Simulation summary

In4TaNb3O16 [C2] by DFT-HSE06 => calculated bandgap energy 4.58 eV
PtNi3Si2 [P4mm], Al substituting for Si (next to 5 Ni and 4 Pt), 1 in 8 by r²SCAN+SOC (remark: doubtful: it includes the strain energy of another functional's geometry) => energy of substitution -0.12 eV
hexagonal MnBa3N3 [#176], (0001)-oriented surface, 5.4 Å film by DFT-r2SCAN => surface energy γ 0.48 J/m²
tetragonal Ag5ScY4 [#123] by HSE03 => calculated bandgap energy 0.00 eV
V6Ga2C [I4/mmm], neutral V-on-Ga antisite, 36-atom cell by DFT (LDA) (remark: doubtful: the average over energy may be far from the value at the Fermi level itself, and can even change the other way) => N(E) within ~0.4 eV of E_F 0.842 states/eV per atom
triclinic V3TaO10 [#1] by CHGNet 0.3.0 (machine-learned potential) => VRH shear modulus G 35.90 GPa, modulus of elasticity (Hill average) 90.61 GPa, maximum zone-centre vibrational frequency of the computational cell 943.0 cm-1, E_mix (ref. Ta2O5 and V2O5, both C2/c) 3.043 meV/atom, polycrystalline Poisson's ratio ν (Hill average) 0.262, longitudinal sound velocity v_l (polycrystalline) 4.656 km s⁻¹
InGa2As3 [P1], neutral As vacancy (site 3 of 4), 36-atom cell, from the pure elements by r²SCAN+SOC (remark: doubtful: it includes the strain energy of another functional's geometry) => formation enthalpy 3.19 eV
tetragonal W2VB2 [#127], Sn atom occupying a vanadium lattice site, 1 in 6 by SOGGA11 => N(E) within ~0.4 eV of E_F 0.439 states/eV per atom
tetragonal AlRh4 [#87], (110)-oriented surface, 16.9 Å film by DFT-PBEsol => N(E) within ~0.2 eV of E_F 1.137 states/eV per atom
Ta2NbAl2 [P4/mbm] by DFT-HSE06 => calculated bandgap energy 0.00 eV
monoclinic Sc4As2SeS [#10], Cl atom occupying a S lattice site, 1 in 4 by DFT (LDA) (remark: doubtful: it includes the strain energy of another functional's geometry) => energy of substitution 1.13 eV
trigonal Nb10Si6C [#162], neutral Nb vacancy (site 3 of 3), 34-atom cell by DFT-r2SCAN => greatest distance moved by any host atom 0.109 Å